Computed values

compound & space group & functional & result \\
\hline
Hf4Hg2CN2 & P-3m1 & r2SCAN+rVV10 & density 14.30 g/cm³; cohesive energy 6.25 eV/atom; states at Fermi level 0.25 per eV per atom \\
Au$_3$Cd & No. 139 & GGA-PBE & density 15.75 g/cm³; energy above competing phases -36 meV/atom; cohesive energy 2.61 eV/atom; states at Fermi level 0.26 per eV per atom \\
GdPd$_3$P & No. 129 & r²SCAN & density 9.61 g/cm³; energy above competing phases 10 meV/atom; cohesive energy 4.88 eV/atom; states at Fermi level 0.34 per eV per atom \\
Ti$_2$CuSb$_3$ & No. 115 & r²SCAN & density 7.35 g/cm³; energy above competing phases 71 meV/atom; cohesive energy 3.81 eV/atom; states at Fermi level 0.61 per eV per atom \\